Simulation summary

| crystal | symmetry | system | method | remark | result |
|---|---|---|---|---|---|
| Ba2YAuO6 | P4/mmm, tetragonal | P4/mmm-type order, 67% pairs of dissimilar atoms | r2SCAN+D3(BJ)-ATM | doubtful | mean density of states in a window of roughly ±0.4 eV centred on EF 0.658 states/eV per atom |
| Cs2HI | P4/mbm, tetragonal | (001) biaxial strain, ε = -0.5% | DFT (r2SCAN) | - | conduction-band effective mass 0.67 mₑ |